Within DFT-r2SCAN, a free-standing 0.44 nm thick (112) film of NbP in I41md (4 atomic layers, unlike faces with the top one Nb-terminated, 300 K, current along [11-1]) (remark: not checked against measurements) is found to have a ballistic conductance per width G/W at -0.2 eV relative to the Fermi level of 3.17 G₀/nm, a ballistic conductance per width G/W at -0.1 eV relative to the Fermi level of 0.890 G₀/nm, a ballistic conductance per width G/W at +0.1 eV relative to the Fermi level of 1.01 G₀/nm and a ballistic conductance per width G/W at +0.2 eV relative to the Fermi level of 2.15 G₀/nm. Within PBEsol + non-self-consistent spin-orbit coupling on rescaled r²SCAN geometries, a free-standing 0.68 nm thick (110) film of WSi2 in I4/mmm (3 atomic layers, 300 K, current along [1-1-1]) (remark: not checked against measurements) is found to have a ballistic conductance per width G/W at -0.2 eV relative to the Fermi level of 8.36 G₀/nm, a ballistic conductance per width G/W at -0.1 eV relative to the Fermi level of 8.14 G₀/nm, a ballistic conductance per width G/W at +0.1 eV relative to the Fermi level of 4.55 G₀/nm and a ballistic conductance per width G/W at +0.2 eV relative to the Fermi level of 3.53 G₀/nm. A free-standing 1.09 nm thick (110) film of Ir in Fm-3m (8 atomic layers, 300 K, current along [001]) was studied in DFT-r2SCAN (remark: not checked against measurements; a lower magnetic state may have been missed; magnetic here, unlike the bulk, perhaps spuriously; functionals differ widely on its moments), where its Sharvin conductance per unit width equals 17.6 G₀/nm, its Sharvin conductance per unit area equals 1.25 ×10¹⁵ S/m², its bulk-normalized ballistic conductance per area equals 0.617, its electrical conductivity normalized to the bulk value for the same constant relaxation time equals 0.377 and its relative contribution of the majority spin channel to the total ballistic conductance equals 53 %. Within DFT-r2SCAN, an isolated 0.61 nm thick (100) slab of Al3Sc in Pm-3m (3 atomic layers, both faces Al-terminated, with 6 H atoms/nm² adsorbed in an ordered layer on the top face, 300 K, current along [010]) (remark: not checked against measurements) is found to have a Sharvin conductance per unit width of 5.21 G₀/nm, a Sharvin conductance per unit area of 0.658 ×10¹⁵ S/m², a bulk-normalized ballistic conductance per area of 1.13, an electrical conductivity normalized to the bulk value for the same constant relaxation time of 0.817 and a ballistic conductance relative to the clean film along the same crystal direction of 0.966. Within PBEsol on rescaled r²SCAN geometries, an isolated 0.67 nm thick (110) slab of W in Im-3m (3 atomic layers, with 7 N atoms/nm² adsorbed in an ordered layer on the top face, 300 K, current along [001]) (remark: not checked against measurements) is found to have a ballistic conductance per width G/W at -0.2 eV relative to the Fermi level of 8.44 G₀/nm, a ballistic conductance per width G/W at -0.1 eV relative to the Fermi level of 9.12 G₀/nm, a ballistic conductance per width G/W at +0.1 eV relative to the Fermi level of 6.99 G₀/nm and a ballistic conductance per width G/W at +0.2 eV relative to the Fermi level of 6.82 G₀/nm. Within RPBE on rescaled r²SCAN geometries, an isolated 0.74 nm thick (111) slab of NiAl in Pm-3m (9 atomic layers, both faces Al-terminated, with 7.1 N atoms/nm² adsorbed in an ordered layer on the top face, 300 K, current along [10-1]) (remark: not checked against measurements) is found to have a Sharvin conductance per unit width of 5.63 G₀/nm, a Sharvin conductance per unit area of 0.576 ×10¹⁵ S/m², a bulk-normalized ballistic conductance per area of 0.578, an electrical conductivity normalized to the bulk value for the same constant relaxation time of 0.322 and a ballistic conductance relative to the clean film along the same crystal direction of 0.566. Within r²SCAN on rescaled PBEsol geometries, a free-standing 2.99 nm thick (110) film of CoAl in Pm-3m (15 atomic layers, 300 K, current along [001]) (remark: not checked against measurements) is found to have a ballistic conductance per width G/W at -0.2 eV relative to the Fermi level of 18.4 G₀/nm, a ballistic conductance per width G/W at -0.1 eV relative to the Fermi level of 19.0 G₀/nm, a ballistic conductance per width G/W at +0.1 eV relative to the Fermi level of 19.7 G₀/nm and a ballistic conductance per width G/W at +0.2 eV relative to the Fermi level of 24.8 G₀/nm. An isolated 0.84 nm thick (10-10) slab of MoP in P-6m2 (6 atomic layers, unlike faces with the top one P-terminated, 300 K, current along [1-210]) was studied in PBEsol + non-self-consistent spin-orbit coupling on rescaled r²SCAN geometries (remark: not checked against measurements), where its ballistic conductance per width G/W at -0.2 eV relative to the Fermi level equals 7.16 G₀/nm, its ballistic conductance per width G/W at -0.1 eV relative to the Fermi level equals 7.56 G₀/nm, its ballistic conductance per width G/W at +0.1 eV relative to the Fermi level equals 8.19 G₀/nm and its ballistic conductance per width G/W at +0.2 eV relative to the Fermi level equals 7.06 G₀/nm. Within RPBE on rescaled PBEsol geometries, an isolated 2.94 nm thick (100) slab of Pt in Fm-3m (15 atomic layers, 300 K, current along [001]) (remark: not checked against measurements) is found to have a ballistic conductance per width G/W at -0.2 eV relative to the Fermi level of 68.5 G₀/nm, a ballistic conductance per width G/W at -0.1 eV relative to the Fermi level of 68.0 G₀/nm, a ballistic conductance per width G/W at +0.1 eV relative to the Fermi level of 53.0 G₀/nm and a ballistic conductance per width G/W at +0.2 eV relative to the Fermi level of 45.0 G₀/nm. An isolated 1.41 nm thick (110) slab of Nb in Im-3m (6 atomic layers, 300 K, current along [001]) was studied in DFT-r2SCAN (remark: not checked against measurements), where its ballistic conductance per width G/W at -0.2 eV relative to the Fermi level equals 33.6 G₀/nm, its ballistic conductance per width G/W at -0.1 eV relative to the Fermi level equals 31.3 G₀/nm, its ballistic conductance per width G/W at +0.1 eV relative to the Fermi level equals 29.1 G₀/nm and its ballistic conductance per width G/W at +0.2 eV relative to the Fermi level equals 27.3 G₀/nm. Within RPBE on rescaled r²SCAN geometries, an isolated 0.73 nm thick (111) slab of Mo in Im-3m (8 atomic layers, 300 K, current along [10-1]) (remark: not checked against measurements) is found to have a Sharvin conductance per unit width of 7.13 G₀/nm, a Sharvin conductance per unit area of 0.753 ×10¹⁵ S/m², a bulk-normalized ballistic conductance per area of 0.645 and an electrical conductivity normalized to the bulk value for the same constant relaxation time of 0.249. Within DFT-r2SCAN, an isolated 0.78 nm thick (001) slab of MoSi2 in I4/mmm (6 atomic layers, both faces Si-terminated and cut 1.29 Å above the next Mo layer, with 9.7 H atoms/nm² adsorbed in an ordered layer on the top face, 300 K, current along [010]) (remark: not checked against measurements) is found to have a Sharvin conductance per unit width of 5.84 G₀/nm, a Sharvin conductance per unit area of 0.579 ×10¹⁵ S/m², a bulk-normalized ballistic conductance per area of 5.35 and an electrical conductivity normalized to the bulk value for the same constant relaxation time of 3.29. Within RPBE on rescaled r²SCAN geometries, an isolated 2.34 nm thick (001) slab of TiSi2 in Fddd (with a the shortest axis and c the longest, 11 atomic layers, 300 K, current along [100]) (remark: not checked against measurements) is found to have a Sharvin conductance per unit width of 15.8 G₀/nm, a Sharvin conductance per unit area of 0.516 ×10¹⁵ S/m², a bulk-normalized ballistic conductance per area of 0.780 and an electrical conductivity normalized to the bulk value for the same constant relaxation time of 0.572. Within PBEsol + non-self-consistent spin-orbit coupling on rescaled r²SCAN geometries, a free-standing 0.95 nm thick (111) film of Ag in Fm-3m (4 atomic layers, 300 K, current along [1-21]) (remark: not checked against measurements) is found to have a ballistic conductance per width G/W at -0.2 eV relative to the Fermi level of 10.6 G₀/nm, a ballistic conductance per width G/W at -0.1 eV relative to the Fermi level of 10.8 G₀/nm, a ballistic conductance per width G/W at +0.1 eV relative to the Fermi level of 10.7 G₀/nm and a ballistic conductance per width G/W at +0.2 eV relative to the Fermi level of 10.8 G₀/nm. A free-standing 3.04 nm thick (100) film of Rh in Fm-3m (16 atomic layers, 300 K, current along [001]) was studied in PBEsol on rescaled r²SCAN geometries (remark: not checked against measurements), where its Sharvin conductance per unit width equals 74.8 G₀/nm, its Sharvin conductance per unit area equals 1.92 ×10¹⁵ S/m², its bulk-normalized ballistic conductance per area equals 0.801 and its electrical conductivity normalized to the bulk value for the same constant relaxation time equals 0.640. Within RPBE on rescaled r²SCAN geometries, a free-standing 1.24 nm thick (111) film of NiSi2 in Fm-3m (12 atomic layers, both faces Si-terminated and cut 0.78 Å above the next Ni layer, with 8 H atoms/nm² adsorbed in an ordered layer on the top face, 300 K, current along [10-1]) (remark: not checked against measurements) is found to have a Sharvin conductance per unit width of 7.96 G₀/nm, a Sharvin conductance per unit area of 0.488 ×10¹⁵ S/m², a bulk-normalized ballistic conductance per area of 0.819, an electrical conductivity normalized to the bulk value for the same constant relaxation time of 0.706 and a ballistic conductance relative to the clean film along the same crystal direction of 0.904. Within DFT-r2SCAN, an isolated 0.75 nm thick (110) slab of CoSi2 in Fm-3m (4 atomic layers, with 5 Cl atoms/nm² adsorbed in an ordered layer on the top face, 300 K, current along [001]) (remark: not checked against measurements) is found to have a ballistic conductance per width G/W at -0.2 eV relative to the Fermi level of 4.23 G₀/nm, a ballistic conductance per width G/W at -0.1 eV relative to the Fermi level of 4.28 G₀/nm, a ballistic conductance per width G/W at +0.1 eV relative to the Fermi level of 3.36 G₀/nm and a ballistic conductance per width G/W at +0.2 eV relative to the Fermi level of 3.28 G₀/nm. Within DFT-r2SCAN, a free-standing 0.59 nm thick (001) film of TaAs in I41md (4 atomic layers, unlike faces with the top one Ta-terminated, 300 K, current along the less conductive in-plane <100> axis) (remark: not checked against measurements; magnetic here, unlike the bulk, perhaps spuriously) is found to have a ballistic conductance per width G/W at -0.2 eV relative to the Fermi level of 4.21 G₀/nm, a ballistic conductance per width G/W at -0.1 eV relative to the Fermi level of 3.60 G₀/nm, a ballistic conductance per width G/W at +0.1 eV relative to the Fermi level of 3.07 G₀/nm and a ballistic conductance per width G/W at +0.2 eV relative to the Fermi level of 3.10 G₀/nm. An isolated 0.69 nm thick (100) slab of NbAs in I4_1md (4 atomic layers, 300 K, current along [010]) was studied in PBEsol + non-self-consistent spin-orbit coupling on rescaled r²SCAN geometries (remark: not checked against measurements; a slightly lower magnetic state may exist), where its Sharvin conductance per unit width equals 4.10 G₀/nm, its Sharvin conductance per unit area equals 0.461 ×10¹⁵ S/m², its bulk-normalized ballistic conductance per area equals 9.94 and its electrical conductivity normalized to the bulk value for the same constant relaxation time equals 5.17. An isolated 0.46 nm thick (111) slab of Al in Fm-3m (2 atomic layers, 300 K, current along [10-1]) was studied in DFT-r2SCAN (remark: not checked against measurements), where its ballistic conductance per width G/W at -0.2 eV relative to the Fermi level equals 9.83 G₀/nm, its ballistic conductance per width G/W at -0.1 eV relative to the Fermi level equals 10.1 G₀/nm, its ballistic conductance per width G/W at +0.1 eV relative to the Fermi level equals 10.1 G₀/nm and its ballistic conductance per width G/W at +0.2 eV relative to the Fermi level equals 9.45 G₀/nm. Within DFT-r2SCAN, an isolated 0.76 nm thick (110) slab of Cu in Fm-3m (6 atomic layers, with 5.5 N atoms/nm² adsorbed in an ordered layer on the top face, 300 K, current along [1-10]) (remark: not checked against measurements; the adsorbed layer is unstable against desorbing as molecules) is found to have a Sharvin conductance per unit width of 4.05 G₀/nm, a Sharvin conductance per unit area of 0.413 ×10¹⁵ S/m², a bulk-normalized ballistic conductance per area of 0.352, an electrical conductivity normalized to the bulk value for the same constant relaxation time of 0.189 and a ballistic conductance relative to the clean film along the same crystal direction of 0.311. An isolated 1.3 nm thick (0001) slab of TaN in P-6m2 (9 atomic layers, both faces Ta-terminated, 300 K, current along [11-20]) was studied in PBEsol on rescaled r²SCAN geometries (remark: not checked against measurements; functionals differ widely on its moments), where its ballistic conductance per width G/W at -0.2 eV relative to the Fermi level equals 10.4 G₀/nm, its ballistic conductance per width G/W at -0.1 eV relative to the Fermi level equals 9.95 G₀/nm, its ballistic conductance per width G/W at +0.1 eV relative to the Fermi level equals 7.17 G₀/nm and its ballistic conductance per width G/W at +0.2 eV relative to the Fermi level equals 5.89 G₀/nm. Within PBEsol + non-self-consistent spin-orbit coupling on rescaled r²SCAN geometries, an isolated 1.17 nm thick (110) slab of Ta in Im-3m (5 atomic layers, with 6.5 Cl atoms/nm² adsorbed in an ordered layer on the top face, 300 K, current along [1-1-1]) (remark: not checked against measurements) is found to have a ballistic conductance per width G/W at -0.2 eV relative to the Fermi level of 17.5 G₀/nm, a ballistic conductance per width G/W at -0.1 eV relative to the Fermi level of 17.1 G₀/nm, a ballistic conductance per width G/W at +0.1 eV relative to the Fermi level of 15.7 G₀/nm and a ballistic conductance per width G/W at +0.2 eV relative to the Fermi level of 14.8 G₀/nm. A free-standing 0.7 nm thick (10-10) film of Ru in P63/mmc (6 atomic layers, both faces Ru-terminated and cut 0.78 Å above the next layer, with 8.7 F atoms/nm² adsorbed in an ordered layer on the top face, 300 K, current along [1-210]) was studied in RPBE on rescaled r²SCAN geometries (remark: not checked against measurements; functionals differ widely on its moments), where its Sharvin conductance per unit width equals 12.6 G₀/nm, its Sharvin conductance per unit area equals 1.37 ×10¹⁵ S/m², its bulk-normalized ballistic conductance per area equals 0.954, its electrical conductivity normalized to the bulk value for the same constant relaxation time equals 0.635, its relative contribution of the majority spin channel to the total ballistic conductance equals 50 % and its ballistic conductance relative to the clean film along the same crystal direction equals 0.785.